Computed values

InGaZnO₄ (amorphous), O atom (bonded to 2 Ga and 1 Zn; 3.11 Å from the defect) at an O vacancy (charge +2; the missing O was bonded to 1 In, 1 Ga and 1 Zn; nearest metals Zn at 2.0 Å, Ga at 2.3 Å, In at 2.5 Å, Ga at 3.1 Å and Ga at 3.3 Å)
functional: HSE06 on r²SCAN geometries
remark: such values missed their lab check; a learned potential made the glass
¹⁷O quadrupolar coupling constant C_Q: 5.95 MHz